crystal, system, functional, remark, adsorption energy (negative if bound) [eV]
CpHf(NMe2)3 adsorbed on clean Mo(110), molecularly adsorbed at 0.89 per nm², rev-vdW-DF2, "the same calculation in r2SCAN+rVV10 missed its lab check; partly dissociated, with a bond stretched by over 18%", -3.62